gaseous AuMe3(N2) by ωB97M-V//PBE0-D3(BJ) -> ground-state 2S+1 1